Computed values

formula; space group; experiment; method; remark; result
TlZnGaSe4; I-4; -; r²SCAN; -; "maximum eigenvalue of the hole effective-mass tensor 0.73 m_e; energy separation to the next band at the valence band maximum 0.00 eV; smallest vertical gap to the next band up among states near the conduction band edge 1.69 eV; smallest energy separation to the next band among states near the valence band maximum 0.00 eV"
Na2MgSnS4; P2/m; -; r²SCAN; -; "maximum eigenvalue of the hole effective-mass tensor 14.01 m_e; energy separation to the next band at the valence band maximum 0.25 eV; minimum direct CB1–CB2 splitting near the CBM 3.38 eV; smallest energy separation to the next band among states near the valence band maximum 0.11 eV; energy separation between the CBM and the opposite-spin conduction band edge 0.00 eV; splitting between the spin-up and spin-down valence band maxima 0.00 eV"
Ga2GeI8; C2/m; -; r²SCAN; -; "maximum eigenvalue of the hole effective-mass tensor 2.00 m_e; energy separation to the next band at the valence band maximum 0.53 eV; smallest vertical gap to the next band up among states near the conduction band edge 0.21 eV; smallest energy separation to the next band among states near the valence band maximum 0.20 eV; r2SCAN mean effective mass m* of the heavier carrier type 1.46 m_e; average effective mass m* of the heavier carrier relative to that of the lighter carrier, calculated with r²SCAN 2.56"
BeGa2O4; Fd-3m; -; r²SCAN; -; "maximum eigenvalue of the hole effective-mass tensor 3.50 m_e; energy separation to the next band at the valence band maximum 0.00 eV; smallest vertical gap to the next band up among states near the conduction band edge 1.96 eV; smallest energy separation to the next band among states near the valence band maximum 0.00 eV"
2H-WTe2; -; -; r²SCAN+rVV10; -; "maximum eigenvalue of the hole effective-mass tensor 1.18 m_e; energy separation to the next band at the valence band maximum 0.25 eV; smallest vertical gap to the next band up among states near the conduction band edge 0.53 eV; smallest energy separation to the next band among states near the valence band maximum 0.11 eV; Nv*K* (electrons) 6.1"
GaGeTe3; R-3; -; r²SCAN+rVV10; -; "maximum eigenvalue of the hole effective-mass tensor 1.61 m_e; energy separation to the next band at the valence band maximum 0.40 eV; smallest vertical gap to the next band up among states near the conduction band edge 0.82 eV; smallest energy separation to the next band among states near the valence band maximum 0.00 eV; average in-plane me* 0.40 m_e"
Rb2Hg3Se4; Cm; -; r²SCAN+rVV10; or more; maximum eigenvalue of the hole effective-mass tensor 50 m_e
In3SBr7; P3m1; -; r²SCAN+rVV10; -; "maximum eigenvalue of the hole effective-mass tensor 7.00 m_e; energy separation to the next band at the valence band maximum 0.09 eV; smallest vertical gap to the next band up among states near the conduction band edge 0.29 eV; smallest energy separation to the next band among states near the valence band maximum 0.00 eV; average in-plane me* 0.29 m_e"
CaZnSn2P4; I-4; -; r²SCAN; -; "maximum eigenvalue of the hole effective-mass tensor 1.24 m_e; energy separation to the next band at the valence band maximum 0.03 eV; smallest vertical gap to the next band up among states near the conduction band edge 0.56 eV; smallest energy separation to the next band among states near the valence band maximum 0.00 eV; larger of the average electron and hole effective masses 1.22 m_e"
SbTeI; P3m1; -; r²SCAN+rVV10; -; "maximum eigenvalue of the hole effective-mass tensor 0.70 m_e; energy separation to the next band at the valence band maximum 1.23 eV; smallest vertical gap to the next band up among states near the conduction band edge 0.36 eV; smallest energy separation to the next band among states near the valence band maximum 1.08 eV; highest conduction- or valence-band effective mass m* in any direction 0.78 m_e; larger of the electron and hole density-of-states effective masses 1.50 m_e"
1T-SnSe2; -; -; r²SCAN+rVV10; -; "maximum eigenvalue of the hole effective-mass tensor 1.07 m_e; energy separation to the next band at the valence band maximum 0.46 eV; smallest vertical gap to the next band up among states near the conduction band edge 3.47 eV; smallest energy separation to the next band among states near the valence band maximum 0.00 eV; average in-plane hole effective mass 1.07 m_e"
chalcopyrite CdGeAs2; -; hole mass 0.3 m_e (chalcopyrite, 300 K); r²SCAN+rVV10; -; "maximum eigenvalue of the hole effective-mass tensor 0.35 m_e; energy separation to the next band at the valence band maximum 0.24 eV; smallest vertical gap to the next band up among states near the conduction band edge 1.16 eV; smallest energy separation to the next band among states near the valence band maximum 0.15 eV; larger of the average electron and hole effective masses 0.17 m_e"
TlSr2NbO6; P2_1/c; -; r²SCAN; -; "maximum eigenvalue of the hole effective-mass tensor 3.55 m_e; energy separation to the next band at the valence band maximum 0.02 eV; smallest vertical gap to the next band up among states near the conduction band edge 0.00 eV; smallest energy separation to the next band among states near the valence band maximum 0.00 eV; energy separation between the CBM and the opposite-spin conduction band edge 0.00 eV; splitting between the spin-up and spin-down valence band maxima 0.00 eV"
PbSb2Se2S2; R-3m; -; r²SCAN+rVV10; -; "maximum eigenvalue of the hole effective-mass tensor 0.27 m_e; energy separation to the next band at the valence band maximum 1.47 eV; smallest vertical gap to the next band up among states near the conduction band edge 0.79 eV; smallest energy separation to the next band among states near the valence band maximum 1.10 eV; highest conduction- or valence-band effective mass m* in any direction 0.27 m_e"
CaGa2SiO6; P2_1/c; -; r²SCAN; -; "maximum eigenvalue of the hole effective-mass tensor 7.35 m_e; energy separation to the next band at the valence band maximum 0.18 eV; smallest vertical gap to the next band up among states near the conduction band edge 1.98 eV; smallest energy separation to the next band among states near the valence band maximum 0.00 eV; energy separation between the CBM and the opposite-spin conduction band edge 0.00 eV; splitting between the spin-up and spin-down valence band maxima 0.00 eV"
BaYAgSe3; Cmcm; -; r²SCAN+rVV10; -; "maximum eigenvalue of the hole effective-mass tensor 1.12 m_e; energy separation to the next band at the valence band maximum 0.08 eV; smallest vertical gap to the next band up among states near the conduction band edge 0.31 eV; smallest energy separation to the next band among states near the valence band maximum 0.00 eV"
chalcopyrite ZnSiP2; I-42d; hole mass 0.4 m_e (300 K, Hall effect); r²SCAN; -; "maximum eigenvalue of the hole effective-mass tensor 0.49 m_e; energy separation to the next band at the valence band maximum 0.13 eV; smallest vertical gap to the next band up among states near the conduction band edge 0.24 eV; smallest energy separation to the next band among states near the valence band maximum 0.06 eV; energy separation between the CBM and the opposite-spin conduction band edge 0.00 eV; splitting between the spin-up and spin-down valence band maxima 0.00 eV"
Mg3(BO3)2; R-3c; -; r²SCAN+rVV10; -; "maximum eigenvalue of the hole effective-mass tensor 21.02 m_e; energy separation to the next band at the valence band maximum 0.95 eV; smallest vertical gap to the next band up among states near the conduction band edge 1.85 eV; smallest energy separation to the next band among states near the valence band maximum 0.22 eV; energy separation between the CBM and the opposite-spin conduction band edge 0.00 eV; splitting between the spin-up and spin-down valence band maxima 0.00 eV"
MnGe3Te4; Pm; -; r²SCAN+rVV10; -; "maximum eigenvalue of the hole effective-mass tensor 0.36 m_e; energy separation to the next band at the valence band maximum 0.33 eV; smallest vertical gap to the next band up among states near the conduction band edge 0.04 eV; smallest energy separation to the next band among states near the valence band maximum 0.22 eV"
SnP2S6; R3; -; r²SCAN; or more; maximum eigenvalue of the hole effective-mass tensor 50 m_e
SrPbS2; R-3m; -; r²SCAN; -; "maximum eigenvalue of the hole effective-mass tensor 0.47 m_e; energy separation to the next band at the valence band maximum 0.94 eV; smallest vertical gap to the next band up among states near the conduction band edge 1.32 eV; smallest energy separation to the next band among states near the valence band maximum 0.84 eV; energy separation between the CBM and the opposite-spin conduction band edge 0.00 eV; splitting between the spin-up and spin-down valence band maxima 0.00 eV"
Ag2GaSe2I; I-4m2; -; r²SCAN+rVV10; -; "maximum eigenvalue of the hole effective-mass tensor 0.81 m_e; energy separation to the next band at the valence band maximum 0.00 eV; smallest vertical gap to the next band up among states near the conduction band edge 1.77 eV; smallest energy separation to the next band among states near the valence band maximum 0.00 eV"
Na2CaTa2O7; I4/mmm; -; a calculation of effective masses (r²SCAN on HSE06's structure, without spin-orbit coupling); -; "maximum eigenvalue of the hole effective-mass tensor 11.82 m_e; energy separation to the next band at the valence band maximum 0.08 eV; smallest vertical gap to the next band up among states near the conduction band edge 0.12 eV; smallest energy separation to the next band among states near the valence band maximum 0.00 eV"
kesterite-type Cu2ZnGeS4; -; -; r²SCAN; -; "maximum eigenvalue of the hole effective-mass tensor 1.01 m_e; energy separation to the next band at the valence band maximum 0.09 eV; smallest vertical gap to the next band up among states near the conduction band edge 1.12 eV; smallest energy separation to the next band among states near the valence band maximum 0.03 eV; highest conduction- or valence-band effective mass m* in any direction 1.01 m_e"